Simulation summary

r²SCAN with HSE06 band edges + a polaron self-interaction correction predicts that Cd on Si's site in Si2CN4 (Aea2) (with chemical potentials relative to the elements of -0.08 eV for Cd and -2.98 eV for Si) (remark: the host itself is unstable; the chemical potentials are unsure; not converged with the cell's size; not checked against measurements) has a defect formation energy ΔH_D,q (q = -1, E_F = E_V) of 5.73 eV.
r²SCAN with HSE06 band edges gives the point defect Re_Hf in zircon-type HfSiO4 (best-case growth conditions for incorporation, μ_Re = 0 eV and μ_Hf = -6.71 eV with the elemental standard states as zero) (remark: not checked against measurements) a defect formation energy ΔH_D,q (q = -3, E_F = E_V) of 20.13 eV and a defect formation energy E^f for a mid-gap Fermi level of 2.95 eV.
r²SCAN with HSE06 band edges gives the point defect Sc_Hf in t-HfO2 (best-case growth conditions for incorporation, μ_Sc = -8.04 eV and μ_Hf = -9.07 eV with the elemental standard states as zero) (remark: not checked against measurements) a defect formation energy ΔH_D,q (q = +1, E_F = E_V) of -0.06 eV.
r²SCAN with HSE06 band edges gives the point defect Br_O in tetragonal BaTiO3 (P4mm) (1b site, 2-fold coordinated by Ti, average neighbour distance 2.05 Å, at the chemical potentials giving the lowest formation energy, μ_Br = -2.98 eV and μ_O = -4.87 eV referenced to the elements) (remark: the perfect host is probably unstable at 0 K; not checked against measurements) a defect formation energy ΔH_D,q (q = +1, E_F = E_V) of 0.38 eV and a defect formation energy E^f for a mid-gap Fermi level of 2.03 eV.
r²SCAN with HSE06 band edges gives the point defect Sn_Mg in normal spinel MgAl2O4 (best-case growth conditions for incorporation, μ_Sn = 0 eV and μ_Mg = -3.44 eV with the elemental standard states as zero) (remark: not checked against measurements) a defect formation energy ΔH_D,q (q = +2, E_F = E_V) of -5.43 eV, a defect formation energy ΔH_D,q (q = +1, E_F = E_V) of -1.38 eV, a defect formation energy ΔH_D,q (q = 0, E_F = E_V) of 3.23 eV and a defect formation energy E^f for a mid-gap Fermi level of 1.75 eV.
r²SCAN with HSE06 band edges predicts that the point defect La_Si in Si (best-case growth conditions for incorporation, μ_La = -2.09 eV and μ_Si = 0 eV with the elemental standard states as zero) (remark: not converged with the cell's size; not checked against measurements) has a defect formation energy ΔH_D,q (q = +2, E_F = E_V) of 4.11 eV.
r²SCAN+rVV10 with HSE06 band edges predicts that the point defect Cl_Te in Mg3CdTe4 (P-43m) (atomically ordered alloy, growth limit most favourable to defect formation, chlorine and tellurium chemical potentials of -2.83 and -1.03 eV, respectively, measured from the elements) (remark: not checked against measurements) has a defect formation energy ΔH_D,q (q = +1, E_F = E_V) of -0.46 eV and a defect formation energy ΔH_D,q (q = -1, E_F = E_V) of 4.16 eV.
r²SCAN with HSE06 band edges predicts that the point defect Mn_Pb in tetragonal perovskite PbTiO3 (best-case growth conditions for incorporation, μ_Mn = -1.98 eV and μ_Pb = -0.41 eV with the elemental standard states as zero) (remark: not checked against measurements) has a defect formation energy ΔH_D,q (q = +1, E_F = E_V) of -0.82 eV and a defect formation energy E^f for a mid-gap Fermi level of 0.71 eV.
r²SCAN with HSE06 band edges + a polaron self-interaction correction predicts that the point defect Ca_Sc in ScAl7N8 (Cm) (atomically ordered alloy, growth limit most favourable to defect formation, calcium and scandium chemical potentials of -1.15 and -3.33 eV, respectively, measured from the elements) (remark: the host itself is unstable; the chemical potentials are unsure; not checked against measurements) has a defect formation energy ΔH_D,q (q = 0, E_F = E_V) of 2.17 eV.
r²SCAN with HSE06 band edges predicts that C on O's site in α-NbO2 (I41/a) (on the 16f site with 3 Nb neighbours at a mean 2.04 Å, in the growth that favours it most, with chemical potentials relative to the elements of 0 eV for C and -3.55 eV for O) (remark: a lower state may be missing; not checked against measurements) has a defect formation energy ΔH_D,q (q = 0, E_F = E_V) of 2.15 eV, a defect formation energy ΔH_D,q (q = -1, E_F = E_V) of 3.13 eV, a defect formation energy ΔH_D,q (q = -2, E_F = E_V) of 4.21 eV and a defect formation energy E^f for a mid-gap Fermi level of 2.15 eV.
r²SCAN with HSE06 band edges predicts that the point defect Au_Sc in cubic Sc2O3 (Ia-3) (24d Wyckoff site, 6 O neighbors at an average of 2.12 Å, most favourable growth conditions, Δμ_Au = 0 eV and Δμ_Sc = -8.01 eV relative to the elemental phases) (remark: not checked against measurements) has a defect formation energy ΔH_D,q (q = +2, E_F = E_V) of -0.35 eV, a defect formation energy ΔH_D,q (q = 0, E_F = E_V) of 2.21 eV, a defect formation energy ΔH_D,q (q = -1, E_F = E_V) of 5.30 eV, a defect formation energy ΔH_D,q (q = -2, E_F = E_V) of 8.39 eV and a defect formation energy E^f for a mid-gap Fermi level of 2.21 eV.
r²SCAN+rVV10 with HSE06 band edges + a hydrogenic model with r²SCAN's band mass predicts that interstitial Na in rock-salt PbSe (Fm-3m) (in the growth that favours it most, with chemical potentials relative to the elements of -1.21 eV for Na) (remark: a lower state may be missing; not checked against measurements) has a defect formation energy ΔH_D,q (q = 0, E_F = E_V) of 1.27 eV.
r²SCAN+rVV10 with HSE06 band edges gives the point defect Ag_i in alpha-As2Se3 (under the most favourable growth conditions for the dopant, Δμ_Ag = -0.11 eV relative to the elemental phase) (remark: a lower state may be missing; the defect may not keep this charge in a larger cell; not checked against measurements) a defect formation energy ΔH_D,q (q = +3, E_F = E_V) of 0.19 eV.
r²SCAN+rVV10 with HSE06 band edges predicts that the point defect K_Sb in stibnite Sb2S3 (Pnma) (4c site, 6 S neighbors, mean distance 2.84 Å, chemical potentials giving the lowest formation energy: Δμ(K) = -2.85 eV, Δμ(Sb) = -0.8 eV (elemental references)) (remark: not checked against measurements) has a defect formation energy ΔH_D,q (q = 0, E_F = E_V) of 1.12 eV, a defect formation energy ΔH_D,q (q = -2, E_F = E_V) of 2.13 eV and a defect formation energy E^f for a mid-gap Fermi level of 0.30 eV.
r²SCAN with HSE06 band edges predicts that Ta on Al's site in GaAl3P4 (P-43m) (an ordered alloy, in the growth that favours it most, with chemical potentials relative to the elements of -1 eV for Ta and -0.44 eV for Al) (remark: not checked against measurements) has a defect formation energy ΔH_D,q (q = +2, E_F = E_V) of 1.17 eV, a defect formation energy ΔH_D,q (q = +1, E_F = E_V) of 1.83 eV, a defect formation energy ΔH_D,q (q = 0, E_F = E_V) of 3.13 eV, a defect formation energy ΔH_D,q (q = -1, E_F = E_V) of 5.62 eV and a defect formation energy E^f for a mid-gap Fermi level of 2.98 eV.
r²SCAN with HSE06 band edges gives the point defect Au_W in WO3 (P21/c) (best-case growth conditions for incorporation, μ_Au = 0 eV and μ_W = -5.96 eV with the elemental standard states as zero) (remark: not checked against measurements) a defect formation energy ΔH_D,q (q = 0, E_F = E_V) of 6.47 eV, a defect formation energy ΔH_D,q (q = -1, E_F = E_V) of 7.89 eV, a defect formation energy ΔH_D,q (q = -2, E_F = E_V) of 9.83 eV, a defect formation energy ΔH_D,q (q = -3, E_F = E_V) of 11.65 eV and a defect formation energy E^f for a mid-gap Fermi level of 6.34 eV.